First-principles data

r²SCAN run on CaCu4Ag(110) surface [Cmmm, #65] finished: γ_surf = 1.23 J/m2
r²SCAN run on Sr2GeO4(100) surface [Pna2_1, #33] finished: γ_surf = 0.91 J/m2
r²SCAN+rVV10 run on AuAlS2(10-10) surface [P6_3/mmc, #194] finished: γ_surf = 0.58 J/m2
r²SCAN run on Sr5Sn2As6(100) surface [Pbam, #55] finished: γ_surf = 0.50 J/m2
r²SCAN run on Mg16Hf7TaO32(001) surface [C2/m, #12] finished: γ_surf = 0.82 J/m2
r²SCAN run on La5Te3(011) surface [Pnma, #62] finished: γ_surf = 0.53 J/m2
r²SCAN run on Sr2Pd3As3 [Cmcm], (001) surface finished: γ_surf = 0.01 J/m2
r²SCAN run on Ni6AlGe(112) surface [P4/mmm, #123] finished: γ_surf = 1.95 J/m2
r²SCAN run on Rb4ThO4(10-1) surface [C2/m, #12] finished: γ_surf = 0.21 J/m2
r²SCAN+rVV10 run on P4O6(13-4) surface [P2_1/m, #11] finished: γ_surf = 0.14 J/m2
r²SCAN run on NbVP(101) surface [Pnma, #62] finished: γ_surf = 2.30 J/m2
r²SCAN+rVV10 run on Zn4SeS3 [P-43m], (210) surface finished: γ_surf = 1.02 J/m2
r²SCAN run on Ba7CaZn16O24(001) surface [Fmmm, #69] finished: γ_surf = 0.98 J/m2
r²SCAN+rVV10 run on LaNi4B [P6/mmm], (11-22) surface, no spin finished: γ_surf = 1.99 J/m2
r²SCAN run on Sc4NiIr3(101) surface [I4/mmm, #139] finished: γ_surf = 1.91 J/m2
r²SCAN run on orthorhombic BaCO3(101) surface [Pnma, #62] finished: γ_surf = 0.44 J/m2
r²SCAN run on Mn3ZnC(310) surface [Pm-3m, #221] finished: γ_surf = 1.97 J/m2
r²SCAN run on ZrFe6Sn6(10-10) surface [P6/mmm, #191] finished: γ_surf = 1.17 J/m2
r²SCAN run on Cu2ZnSiTe3S(010) surface [Cm, #8] finished: γ_surf = 0.49 J/m2
r²SCAN+rVV10 run on Sc5O6 [C2/m], (11-1) surface finished: γ_surf = 1.53 J/m2
r²SCAN run on MgBeSe2(110) surface [I-42d, #122] finished: γ_surf = 0.51 J/m2
r²SCAN run on Tb2Ir2Cu(011) surface [Immm, #71] finished: γ_surf = 1.56 J/m2
r²SCAN+rVV10 run on Cu2CdSiTe3Se(001) surface [Cm, #8] (remark: may be polar) finished: γ_surf = 0.75 J/m2
r²SCAN run on BePbP2(001) surface [I-42d, #122] finished: γ_surf = 0.66 J/m2
r²SCAN run on Nd2PtO4(100) surface [Cmce, #64] finished: γ_surf = 1.43 J/m2
PBEsol run on CaPt4Ga2(310) surface [P4_2/mnm, #136] finished: γ_surf = 1.60 J/m2
r²SCAN run on La9In4(110) surface [I4/m, #87] finished: γ_surf = 0.84 J/m2
r²SCAN+rVV10 run on Ba4SiAs4(210) surface [P-43n, #218] (remark: may be polar) finished: γ_surf = 0.72 J/m2
r²SCAN run on Zn7In8Al8SnO32 [Fmm2], (101) surface finished: γ_surf = 1.01 J/m2
PBEsol run on Ti5Si4(211) surface [P4_12_12, #92] finished: γ_surf = 2.32 J/m2
r²SCAN+rVV10 run on Th4Ru7Sb6(211) surface [Im-3m, #229] finished: γ_surf = 1.60 J/m2
r²SCAN run on Li3Ag3Sn2(11-20) surface [R3m, #160] finished: γ_surf = 0.71 J/m2